PBE predicts that the (100) surface of HfO2 (P42/nmc) (9.0 Å film) has a surface energy of 1.4 J/m^2.
MACE-MPA-0 (machine-learned potential) gives the NiAs-type PtSn (11$\bar{2}$0) surface (P6$_3$/mmc) (4.1 Å thick layer) a surface energy of 0.8 J/m^2.
AM05 predicts that the (10-10) surface of wurtzite BP (P63mc) (8.3 Å film) (remark: doubtful: it includes the strain energy of another functional's geometry) has a surface energy of 1.7 J/m^2.
MEAM (force field) predicts that the (110) surface of B2 CoAl (Pm-3m) (6.0 Å film) has a surface energy of 1.8 J/m^2.
PET-MAD-S 1.6 (machine-learned potential) gives the Ag$_2$Se (001) surface (P2$_1$2$_1$2$_1$) (3.8 Å thick layer) a surface energy of 0.3 J/m^2.
PBEsol gives the (11-20) surface of CaIn2 (P63/mmc) (7.3 Å film) a surface energy of 0.8 J/m^2.
PBEsol gives the AuGaAl (11$\bar{2}$0) surface (R$\bar{3}$m) (8.5 Å thick layer) a surface energy of 1.1 J/m^2.
PET-OMAD-S (machine-learned potential) gives the (11-20) surface of InAlN2 (P3m1) (5.0 Å film) a surface energy of 1.6 J/m^2.
PW91 gives the (11-20) surface of RuRh (R-3m) (8.0 Å film) (remark: doubtful: it includes the strain energy of another functional's geometry) a surface energy of 2.6 J/m^2.
PET-MAD-S 1.6 (machine-learned potential) gives the (11-20) surface of In3Al2As5 (R3m) (8.4 Å film) a surface energy of 0.6 J/m^2.
PBEsol gives the PtPb$_4$ (001) surface (Ccce) (10.0 Å thick layer) a surface energy of 0.6 J/m^2.
r²SCAN predicts that the (001) surface of stishovite (SiO2) (P42/mnm) (8.0 Å film) has a surface energy of 2.8 J/m^2. When SiO2 (phase not stated) is measured, the mean surface energy is 0.287 J/m².
PET-OMat-S (machine-learned potential) predicts that the Y$_2$O$_3$ (0001) surface (R$\bar{3}$c) (12.5 Å thick layer) has a surface energy of 1.3 J/m^2. Measurements on Y2O3 (cubic, Ia-3) find a mean surface energy of 1.66 J/m² (surface enthalpy).
PBE predicts that the ordered In$_{0.5}$Ga$_{0.5}$N (10$\bar{1}$0) surface (R$\bar{3}$m) (4.6 Å thick layer) has a surface energy of 1.2 J/m^2.
BLYP predicts that the ScAlO$_3$ (11$\bar{2}$0) surface (R3c) (10.1 Å thick layer) (remark: doubtful: it includes the strain energy of another functional's geometry) has a surface energy of 1.1 J/m^2.
MACE-MPA-0 (machine-learned potential) predicts that the Ta$_2$O$_5$ (001) surface (C2/m) (13.8 Å thick layer) has a surface energy of 0.8 J/m^2.
PET-OMat-S (machine-learned potential) predicts that the B2 RuAl (110) surface (Pm$\bar{3}$m) (4.2 Å thick layer) has a surface energy of 2.2 J/m^2.
LDA predicts that the ScCo$_2$Si$_2$ (100) surface (I4/mmm) (5.6 Å thick layer) (remark: doubtful: it includes the strain energy of another functional's geometry) has a surface energy of 2.7 J/m^2.
revPBE predicts that the K$_2$S$_3$ (100) surface (Cmc2$_1$) (14.3 Å thick layer) (remark: doubtful: it includes the strain energy of another functional's geometry) has a surface energy of 0.2 J/m^2.
PET-OMat-S (machine-learned potential) gives the MnFePdSi (110) surface (F$\bar{4}$3m) (4.1 Å thick layer) a surface energy of 1.4 J/m^2.
r²SCAN predicts that the HfMnGe (10$\bar{1}$0) surface (P$\bar{6}$2m) (11.3 Å thick layer) (remark: doubtful: it includes the strain energy of another functional's geometry) has a surface energy of 2.4 J/m^2.
MACE-MPA-0 (machine-learned potential) gives the Y$_2$Ni$_2$BiSb (11$\bar{2}$0) surface (R3m) (8.9 Å thick layer) a surface energy of 1.1 J/m^2.
TPSS gives the BiSi$_2$TaO$_8$ (100) surface (I$\bar{4}$m2) (10.3 Å thick layer) (remark: doubtful: it includes the strain energy of another functional's geometry) a surface energy of 0.5 J/m^2.
LDA gives the Si$_2$P$_2$O (010) surface (Cmc2$_1$) (9.5 Å thick layer) (remark: doubtful: it includes the strain energy of another functional's geometry) a surface energy of 0.9 J/m^2.
r²SCAN gives the ZrS$_2$ (100) surface (Pca2$_1$) (9.6 Å thick layer) a surface energy of 1.0 J/m^2.
PBEsol gives the NaYS$_2$ (11$\bar{2}$0) surface (R$\bar{3}$m) (7.9 Å thick layer) a surface energy of 0.9 J/m^2.
PBE gives the Pb$_2$TiSnO$_6$ (010) surface (Amm2) (16.0 Å thick layer) a surface energy of 0.5 J/m^2.
PBE gives the ε-Ti$_2$N (001) surface (6.0 Å thick layer) (remark: doubtful: it includes the strain energy of another functional's geometry) a surface energy of 2.7 J/m^2.
PW91 predicts that the alpha-RbC$_2$N$_3$ (100) surface (8.6 Å thick layer) (remark: doubtful: it includes the strain energy of another functional's geometry) has a surface energy of 0.1 J/m^2.
PBE predicts that the 4H hexagonal Ag (0001) surface (16.9 Å thick layer) has a surface energy of 0.7 J/m^2. Experiment gives Ag (Fm-3m) a mean surface energy of 1.14 J/m² (crystal-vapour).
r²SCAN predicts that the Fe$_4$Co (110) surface (I4/m) (13.5 Å thick layer) (remark: doubtful: it includes the strain energy of another functional's geometry) has a surface energy of 2.6 J/m^2.
PBE+D3(BJ) predicts that the LaCu$_2$ (10$\bar{1}$1) surface (P6/mmm) (10.5 Å thick layer) (remark: doubtful: it includes the strain energy of another functional's geometry) has a surface energy of 1.3 J/m^2.